First-principles data

Y2BiPo (R-3m, rhombohedral) by phonons alone in PBEsol, at 300 K → electron mean free path λ (300 K) 6.7 nm
MgRh2Al (P4/mmm, tetragonal) by phonons alone in PBEsol, at 300 K → electron mean free path λ (300 K) 38.5 nm